When hexagonal LaCuO$_{2}$ in P6$_{3}$/mmc, #194 is calculated with SCAN, the computed band gap is 2.8 eV.

When monoclinic Ti$_{4}$Si$_{3}$Ge in C2/m, #12 is calculated with PET-MAD-S 1.6 (machine-learned potential), the formation energy is -0.5 eV per atom.

When rhombohedral AlSiS in R$\bar{3}$m, #166 ((0001)-plane biaxial strain: +0.75%) is calculated with DFT-LDA, the energy relative to the unstrained cell is 1.060 meV/atom and the mean in-plane stress, positive in tension is 1.067 GPa.

We ran r2SCAN meta-GGA on orthorhombic La$_{2}$Ir$_{2}$Ni in Immm, #71 (+4.5% biaxial strain in (001), no Poisson relaxation) and found that its mean distance to the nearest neighbour is 2.763 Å, its shortest distance from Ni to its first shell of neighbours is 2.630 Å and its longest distance from Ni to its first shell of neighbours is 2.630 Å.